Calculated properties

near-interfacial O_i defect in an a-La$_{2}$O$_{3}$/a-SiO$_{2}$ stack, 1.8 Å inside a-La$_{2}$O$_{3}$ from interface 1, La coordination number 4 (q = +2) and 4 (q = -2) / r2SCAN (remark: one site in one model; the defect moves or rebonds away from this site; not converged with the cell's size; its depth differs with its charge; the same calculation in HSE06 missed its lab check) / transition level above valence band of amorphous La2O3 (+2/0) 0.60 eV